Calculated properties

According to r2SCAN+rVV10, tetragonal NbNi in P4/mmm, #123 (remark: doubtful: it includes the strain energy of another functional's geometry) has a formation energy of -0.14 eV/atom. Experimentally, NbNi (phase not stated) has a formation enthalpy of -45.2 kJ/mol.
At the HSE12 level, tetragonal Ba$_{2}$Au$_{5}$Ga(100) in I4mm, #107 (9.8 Å thin film) (remark: doubtful: it includes the strain energy of another functional's geometry) shows a surface energy of 0.63 J/m2.
According to MACE-MPA-0 (machine-learned potential), orthorhombic AlBiO$_{4}$ in Cmmm, #65 has a formation energy of -1.83 eV/atom.
According to DFT (PBEsol), tetragonal EuRu$_{2}$As$_{2}$(101) in I4/mmm, #139 (3.9 Å thin film) has a mean distance to the nearest neighbour of 2.523 Å, a distance between the film's outermost nuclei of 2.918 Å and a shortest distance between two atoms of 2.358 Å.